DD-RSH-CAM gives K incorporated on the C sublattice in 4H-silicon carbide (at the 2b Wyckoff position with 4 Si nearest neighbours, average distance 1.88 Å) (remark: a lower state may be missing) an upper limit of the stable charge-state range of 5 e.